hybrid DFT (HSE06) gives tetragonal MgHfYAg in P4mm (lattice parameters set to MgHfZrAg values) a density of states within about 0.2 eV of the Fermi level of 0.798 states/eV per atom and a mean Fermi velocity of 3.654 10⁵ m/s. DFT (r2SCAN) gives tetragonal Sr2HfTiO6 in I4/m (strained +4.5% in shear between [001] and [110]) an energy relative to the unstrained cell of 7.278 meV/atom and a shear stress of 4.393 GPa. HISS+SOC predicts that Sc6Zr3SO2 in C2/m (+4.5% shear strain between [001] and [010]) has a density of states within about 0.4 eV of the Fermi level of 0.556 states/eV per atom. hybrid DFT (HSE06) gives trigonal PbCdSe2 in P3m1 (under 8 GPa) a lattice constant a of 4.089 Å, a lattice constant c of 23.77 Å, a density of 6.914 g/cm³, a mean distance to the nearest neighbour of 2.648 Å, a shortest distance from Cd to its first shell of neighbours of 2.530 Å and a longest distance from Cd to its first shell of neighbours of 2.580 Å.